- hexagonal La₂O₃, vacancy–germanium defect pair (V_{O}–Ge_{La}), charge +3, on the O site with 6 La at 2.73 Å and the O site with 4 La at 2.37 to 2.45 Å, atom: O with 1 Ge at 1.78 Å and 3 La at 2.52 to 2.90 Å, 1.8 Å from the defect: HSE06 ΔSCF on r2SCAN geometries (remark: such values missed their lab check) oxygen 1s core-electron binding energy minus its value at the same site in the defect-free lattice 1.54 eV, O 1s XPS chemical shift vs. the mean of all oxygen sites in the defect-free crystal 1.67 eV